{"formula": "Sc3Ag4Ga2", "sg": "C2/m", "xc": "r2SCAN", "mean Bader basin volume V_Bader of Sc [Å3]": 12.0, "mean Bader basin volume V_Bader of Ag [Å3]": 23.0, "mean Bader basin volume V_Bader of Ga [Å3]": 19.9}